DFT results

| Compound | Space group | System | Theory | Remark | 0/-1 defect level measured from the valence band top at -1% strain under uniaxial stress along [100] of the tetragonal cell [eV] |
|---|---|---|---|---|---|
| CuAu-I ordered In$_{0.5}$Ga$_{0.5}$As | P-4m2 | Ag$_\text{Ga}$ defect, ordered alloy, lowest-energy configuration for each charge state | HSE | the spin is unsure; it may have changed its form; not checked against measurements | 0.089 |